First-principles data

- Cu adatom at a close-packed step on Cu(100) with Co at alternate step-edge sites: transition-state theory on RPBE with PBEsol's prefactor (remark: the same calculation in r2SCAN+rVV10 missed its lab check on barriers; the added element's arrangement is assumed) interlayer mass-transport rate per path, hopping mechanism, downward, at 25 °C 34 s⁻¹, interlayer mass-transport rate per path, hopping mechanism, downward, at 100 °C 5700 s⁻¹, interlayer mass-transport rate per path, hopping mechanism, downward, at 250 °C 1.9e+06 s⁻¹, interlayer mass-transport rate per path, hopping mechanism, downward, at 400 °C 4.9e+07 s⁻¹